First-principles data

formula & system & functional & remark & initial-state contribution to the O 1s binding energy shift from the average over O atoms in the defect-free film [eV] & initial-state chemical shift of the O 1s XPS binding energy from the same atom's defect-free value [eV] \\
\hline
amorphous InGaZnO4 & O atom (bonded to 1 In and 3 Ga; to 1 In and 2 Ga without the defect; 2.72 Å from the defect) at interstitial H (charge -1; as H on metal; nearest metals Ga at 1.7 Å, Zn at 1.8 Å, Ga at 2.9 Å, Zn at 2.9 Å and Ga at 3.2 Å) & DFT (r2SCAN) & not checked against measurements; a learned potential made the glass; usually not the lowest form at this charge; without the cell's charged background, about 0.2 eV higher per unit of positive charge; with the core hole its sign may differ & -0.23 & -0.07 \\
a-InGaO (In:Ga = 1:2) & O atom (bonded to 1 In and 2 Ga; to 2 In and 2 Ga without the defect; 3.92 Å from the defect) at an O vacancy (charge +2; the missing O was bonded to 1 In and 2 Ga; nearest metals Ga at 1.7 Å, Ga at 1.9 Å, In at 2.2 Å, In at 3.2 Å and Ga at 3.5 Å) & DFT (r2SCAN) & not checked against measurements; a learned potential made the glass; without the cell's charged background, about 0.2 eV higher per unit of positive charge; with the core hole its sign may differ & -0.17 & 0.22 \\
amorphous indium gallium zinc oxide with an atomic ratio of In:Ga:Zn = 10:1:1 & O atom (bonded to 4 In; 2.75 Å from the defect) at interstitial H (charge +1; as a hydroxyl; nearest metals Ga at 2.4 Å, In at 2.6 Å, In at 2.9 Å, In at 3.1 Å and In at 3.3 Å) & DFT (r2SCAN) & not checked against measurements; a learned potential made the glass; includes a lasting rearrangement of the glass; without the cell's charged background, about 0.2 eV higher per unit of positive charge; with the core hole its sign may differ & 0.60 & 0.10 \\
amorphous indium gallium zinc oxide with an atomic ratio of In:Ga:Zn = 1:2:1 & O atom (bonded to 1 Ga and 2 Zn; 2.91 Å from the defect) at interstitial H (charge +1; as a hydroxyl; nearest metals Ga at 2.5 Å, Ga at 2.5 Å, In at 2.6 Å, Ga at 2.9 Å and Ga at 3.3 Å) & DFT (r2SCAN) & not checked against measurements; a learned potential made the glass; without the cell's charged background, about 0.2 eV higher per unit of positive charge; with the core hole its sign may differ & 0.02 & 0.25 \\
amorphous indium gallium zinc oxide with an atomic ratio of In:Ga:Zn = 3:1:2 & O atom (bonded to 3 In and 1 Zn; 3.61 Å from the defect) at an O vacancy holding one H (charge +1; as H on metal; the missing O was bonded to 2 In and 2 Zn; nearest metals Zn at 1.9 Å, In at 2.1 Å, In at 2.9 Å, Zn at 3.1 Å and Ga at 3.1 Å) & DFT (r2SCAN) & not checked against measurements; a learned potential made the glass; without the cell's charged background, about 0.2 eV higher per unit of positive charge; with the core hole its sign may differ & -0.21 & -0.14 \\
a-InZnO (In:Zn = 1:3) & O atom (bonded to 1 In and 3 Zn; 3.56 Å from the defect) at an O vacancy (charge 0; the missing O was bonded to 1 In and 3 Zn; nearest metals Zn at 1.7 Å, Zn at 1.8 Å, In at 2.0 Å, Zn at 2.4 Å and In at 3.3 Å) & DFT (r2SCAN) & not checked against measurements; a learned potential made the glass; with the core hole its sign may differ & -0.34 & 0.07 \\
amorphous indium gallium zinc oxide with an atomic ratio of In:Ga:Zn = 1:1:4 & O atom (bonded to 1 Ga and 3 Zn; 3.04 Å from the defect) at an O vacancy (charge 0; the missing O was bonded to 1 Ga and 2 Zn; nearest metals Ga at 1.5 Å, Zn at 1.7 Å, Zn at 1.7 Å, Zn at 3.4 Å and Zn at 3.4 Å) & DFT (r2SCAN) & not checked against measurements; a learned potential made the glass; with the core hole its sign may differ & 0.25 & -0.02 \\
amorphous In-Ga-Zn oxide (In:Ga:Zn = 2:2:1) & O atom (bonded to 2 In and 1 Ga; 1.73 Å from the defect) at interstitial H (charge +1; as a hydroxyl; nearest metals Ga at 2.2 Å, Ga at 2.5 Å, Ga at 2.7 Å, In at 2.8 Å and Ga at 3.3 Å) & DFT (r2SCAN) & not checked against measurements; a learned potential made the glass; without the cell's charged background, about 0.2 eV higher per unit of positive charge; with the core hole its sign may differ & -0.30 & 0.35 \\
amorphous In-Ga-Zn oxide (In:Ga:Zn = 1:1:2) & O atom (bonded to 1 In, 1 Ga and 1 Zn; 2.65 Å from the defect) at an O vacancy (charge +2; the missing O was bonded to 2 In and 2 Zn; nearest metals Zn at 2.0 Å, In at 2.4 Å, In at 2.4 Å, Zn at 3.0 Å and Ga at 3.4 Å) & DFT (r2SCAN) & not checked against measurements; a learned potential made the glass; includes a lasting rearrangement of the glass; without the cell's charged background, about 0.2 eV higher per unit of positive charge; with the core hole its sign may differ & 0.58 & 0.22 \\
a-InGaO (In:Ga = 3:1) & O atom (bonded to 2 In and 1 Ga; 3.10 Å from the defect) at interstitial H (charge +1; as a hydroxyl; nearest metals Ga at 2.5 Å, In at 2.7 Å, Ga at 2.9 Å, Ga at 3.2 Å and In at 3.2 Å) & DFT (r2SCAN) & not checked against measurements; a learned potential made the glass; without the cell's charged background, about 0.2 eV higher per unit of positive charge; with the core hole its sign may differ & -0.03 & 0.04 \\
a-InGaO (In:Ga = 2:1) & O atom (bonded to 3 In and 1 Ga; to 2 In and 1 Ga without the defect; 2.81 Å from the defect) at an O vacancy holding two H (charge +2; as one H on metal and a hydroxyl; the missing O was bonded to 3 In and 1 Ga; nearest metals In at 2.1 Å, Ga at 2.1 Å, In at 2.4 Å, In at 2.6 Å and In at 3.3 Å) & DFT (r2SCAN) & not checked against measurements; a learned potential made the glass; without the cell's charged background, about 0.2 eV higher per unit of positive charge; with the core hole its sign may differ & 0.74 & 0.07 \\
In2O3 (amorphous) & O atom (bonded to 3 In; 3.79 Å from the defect) at interstitial H (charge -1; as a hydroxyl; nearest metals In at 2.9 Å, In at 2.9 Å, In at 2.9 Å, In at 3.0 Å and In at 3.0 Å) & DFT (r2SCAN) & not checked against measurements; a learned potential made the glass; it may ionize in a larger cell; metals trap two of the electrons, and in HSE06 such forms are almost never as stable as charge +1; includes a lasting rearrangement of the glass; without the cell's charged background, about 0.2 eV higher per unit of positive charge; with the core hole its sign may differ & -0.27 & 0.19 \\